Simulation summary

## α-Al2O3 in R-3c, Cl on O's site next to Cl on O's site, charge +1, spin 1/2, about C1 symmetry, nucleus: Cl with 3 Al at 2.13 to 2.31 Å, part of the defect, 2.79 Å from the atom with the most spin
r²SCAN on HSE06 geometries results
remark: this charge is never the stable one; the isotropic part lacks core polarization; in a test radical the isotropic part was over 25% off the all-electron value
isotropic ³⁵Cl hyperfine coupling a: 2.08 MHz
axial ³⁵Cl hyperfine coupling b (A∥ = a + 2b): 0.13 MHz